{"compound": "Ag5Sn2", "space_group": "P4/mmm", "method": "PBEsol", "V/N [Å³ per atom]": 20}
{"compound": "ordered V3Sn0.5Ge0.5", "space_group": "#200", "method": "SevenNet-0 (machine-learned potential)", "remark": "without LO-TO splitting", "highest-frequency Γ mode without LO–TO splitting [1/cm]": 224}
{"compound": "In2ScB2N5", "space_group": "#160", "system": "using the In2GaB2N5 cell parameters", "method": "PBEsol", "calculated Eg [eV]": 1.1}
{"compound": "SrCaAl2O5", "space_group": "#8", "method": "PBEsol", "median ħω of optical transitions [eV]": 9.944}
{"compound": "YbCo2Ga2", "space_group": "I4/mmm", "system": "-2% biaxial strain in the (001) plane", "method": "MN12-SX", "remark": "4f levels left out", "calculated Eg [eV]": 0.0}
{"compound": "V3Ru2", "space_group": "P4/mmm", "system": "-1% biaxial strain in the (110) plane", "method": "r²SCAN", "electronic DOS in a window of about ±0.2 eV centered on the Fermi energy [states/eV per atom]": 1.019, "avg. in-plane stress (+ = tension) [GPa]": -4.345}
{"compound": "Ti3O", "space_group": "#155", "system": "under an applied pressure of 8 GPa", "method": "PBEsol+DMFT", "largest paramagnetic-state d-shell local moment at long times [μ_B]": 0.113, "largest instantaneous d-shell moment m_inst [μ_B]": 1.621, "quasiparticle mass enhancement 1/Z": 1.233}
{"compound": "C14H8Se2", "space_group": "#14", "method": "r²SCAN+D3(BJ)", "Hill-averaged shear modulus GH [GPa]": 4.93, "E_Hill [GPa]": 12.84, "νH": 0.302}
{"compound": "CaCd2AsSb", "space_group": "#156", "method": "r²SCAN", "Hill-averaged shear modulus GH [GPa]": 26.41, "E_Hill [GPa]": 67.18, "stiffness matrix element C11 [GPa]": 93.66, "stiffness matrix element C12 [GPa]": 34.90, "stiffness matrix element C13 [GPa]": 26.94}
{"compound": "V3Ga3Al2", "space_group": "#47", "method": "HSE06", "electronic DOS in a window of about ±0.2 eV centered on the Fermi energy [states/eV per atom]": 0.453, "Hill-averaged shear modulus GH [GPa]": 68.91, "E_Hill [GPa]": 178.4, "νH": 0.294, "longitudinal sound speed in the polycrystalline material [km/s]": 6.212, "speed of sound (shear waves, polycrystal) [km/s]": 3.355}
{"compound": "TeO2", "space_group": "Aea2", "method": "r²SCAN+D3(BJ)", "density ρ [g/cm³]": 6.285, "cell length a [Å]": 6.024, "expt.": "TeO2 (P41212): density 5.9 g/cm³"}
{"compound": "Ca2Co3NiSi4", "space_group": "#21", "method": "PET-OMat-S (machine-learned potential)", "lowest zone-center optical phonon frequency (negative if imaginary) [1/cm]": 144.1}
{"compound": "FeCoAl2", "space_group": "P4/mmm", "method": "EAM (force field)", "stiffness matrix element C44 [GPa]": 69.88, "νH": 0.354, "longitudinal sound speed in the polycrystalline material [km/s]": 5.667, "speed of sound (shear waves, polycrystal) [km/s]": 2.696, "Debye temperature derived from elastic moduli [K]": 382.3}
{"compound": "La2MoO6", "space_group": "I-42m", "method": "r²SCAN", "median ħω of optical transitions [eV]": 8.223}
{"compound": "Pb3ZrTiRuO9", "space_group": "#38", "system": "+2.4% biaxial strain parallel to (100)", "method": "MACE-MPA-0 (machine-learned potential)", "V/N [Å³ per atom]": 14}
{"compound": "CdZn4Se4Te", "space_group": "#160", "method": "WC", "remark": "doubtful: it includes the strain energy of another functional's geometry", "E_f [eV atom⁻¹]": -0.5}